rev-vdW-DF2 predicts that the PH3 adsorbate on the Co/Si-terminated CoSi(100) facet has a shortest bond from adsorbate P to surface Co of 2.15 Å and a P-H bond length within the adsorbate of 1.43 Å.

rev-vdW-DF2 gives PF2 adsorbed on Al/Co-terminated CoAl(110) a shortest bond from adsorbate P to surface Co of 2.11 Å, a shortest bond from adsorbate P to surface Al of 2.71 Å and a F-P bond length within the adsorbate of 1.62 Å.